Calculated properties

| Formula | Symmetry | System | Functional | Remark | Result |
|---|---|---|---|---|---|
| α-quartz SiO2 | P3_221 | carbon in an interstitial position (C_i), M_tot = 0 μ_B at q = +2, M_tot = 1 μ_B at q = +1 | HISS | the same atoms are lower as another defect; one charge is never the lowest (negative U); the carrier changes its orbital on the way; one vibration describes it poorly; such barriers missed their lab check, and real ones can be far lower | classical barrier to hole trapping by the defect in charge state +1, from configuration-coordinate curves 0.12 eV; activation barrier for capture of a hole at charge +1, Marcus model 0.01 eV |
| monoclinic HfO2 | - | complex formed by a carbon atom occupying an oxygen lattice site and hydrogen in an interstitial position (C_O–H_i), on O bonded to 4 Hf at 2.20 Å on average, magnetization 1 μB per cell at charge 0 and 0 μB per cell at charge -1, not the lowest-energy form at charge 0 | HSE06 | one charge is never the lowest (negative U); the host also self-traps holes; such barriers missed their lab check, and real ones can be far lower | classical barrier to hole trapping by the defect in charge state -1, from configuration-coordinate curves 0.71 eV; activation barrier for capture of a hole at charge -1, Marcus model 0.56 eV |
| monoclinic ZrO2 | P21/c | S on O's site, on the O site with 3 Zr neighbours at a mean 2.09 Å, net spin 0 μB at charge +6 and 1 μB at charge +5, in a metastable form at charge +6 | r2SCAN | it has rearranged away from the named sites; one charge is never the lowest (negative U); an unsure charge correction; one vibration describes it poorly; the host also self-traps holes; such barriers missed their lab check, and real ones can be far lower | classical barrier to hole trapping by the defect in charge state +5, from configuration-coordinate curves 1.02 eV |
| β-Si3N4 | - | oxygen atom occupying a nitrogen lattice site (ON), N site with 3 Si ligands, mean bond length 1.73 Å, net spin moment 0 μB when the charge is +1 and 1 μB when it is 0 | HSE06 | one charge is never the lowest (negative U); one vibration describes it poorly; such barriers missed their lab check, and real ones can be far lower | classical barrier to hole trapping by the defect in charge state 0, from configuration-coordinate curves 0.72 eV |
| InGaZnO4 | P2/m | sulfur atom occupying an oxygen lattice site (SO), ordered cation arrangement, at the O site with 2 Ga and 2 Zn nearest neighbours, mean distance 2.03 Å, net magnetization 0 μB in charge state +2 and 1 μB in charge state +1, metastable structure in charge state +2 | HSE06 | one charge is never the lowest (negative U); a lower electronic state was found; one vibration describes it poorly; such barriers missed their lab check, and real ones can be far lower | classical barrier to hole trapping by the defect in charge state +1, from configuration-coordinate curves 0.39 eV |
| Si | - | complex formed by gold on a lattice site and tellurium on a lattice site (AuSi–TeSi), M_tot = 1 μ_B at q = 0, M_tot = 0 μ_B at q = -1 | HISS | from an extrapolated curve; such barriers missed their lab check, and real ones can be far lower | classical barrier to hole trapping by the defect in charge state -1, from configuration-coordinate curves 1.38 eV |
| rutile (TiO2) | - | silver atom occupying a titanium lattice site (AgTi), M_tot = 0 μ_B at q = +1, M_tot = 1 μ_B at q = 0 | HISS | the same atoms are lower as another defect; depends on the cell's size; from an extrapolated curve; such barriers missed their lab check, and real ones can be far lower | E_b,n (classical, CC diagram, q = +1 before capture) 1.13 eV |
| beta-Ga2O3 | C2/m | Pt on Ga's site, on the Ga site with 6 O neighbours at a mean 2.00 Å, net spin 1 μB at charge 0 and 0 μB at charge -1 | r2SCAN | one charge would lose its carrier to a band; such barriers missed their lab check, and real ones can be far lower | E_b,n (classical, CC diagram, q = 0 before capture) 0.53 eV |
| zinc-blende Si0.5Ge0.5 | F-43m | technetium atom occupying a silicon lattice site (TcSi), atomically ordered alloy, net magnetization 1 μB/cell (q = 0), 0 μB/cell (q = -1) | HSE06 | from an extrapolated curve; such barriers missed their lab check, and real ones can be far lower | classical barrier to hole trapping by the defect in charge state -1, from configuration-coordinate curves 0.76 eV |
| CuAu-type In0.5Ga0.5As | - | platinum atom occupying a gallium lattice site (PtGa), M_tot = 1 μ_B at q = 0, M_tot = 0 μ_B at q = -1 | r2SCAN | one charge would lose its carrier to a band; such barriers missed their lab check, and real ones can be far lower | E_b,n (classical, CC diagram, q = 0 before capture) 0.10 eV; Marcus barrier for conduction-band electron capture by the 0 charge state 0.10 eV; activation barrier for capture of a hole at charge -1, Marcus model 0.15 eV |
| α-Al2O3 | - | carbon in an interstitial position (C_i), net spin moment: 0 μB for charge +4, 1 μB for charge +3, metastable defect configuration for charge +3 | DD-r²SCAN | the same atoms are lower as another defect; an unsure charge correction; from an extrapolated curve; such barriers missed their lab check, and real ones can be far lower | E_b,n (classical, CC diagram, q = +4 before capture) 0.18 eV; Marcus barrier for conduction-band electron capture by the +4 charge state 0.14 eV |
| GaN | - | titanium in an interstitial position (Ti_i), M_tot = 1 μ_B at q = +3, M_tot = 2 μ_B at q = +2 | DD-r²SCAN | one vibration describes it poorly; from an extrapolated curve; such barriers missed their lab check, and real ones can be far lower | E_b,n (classical, CC diagram, q = +3 before capture) 0.17 eV; classical barrier to hole trapping by the defect in charge state +2, from configuration-coordinate curves 1.84 eV |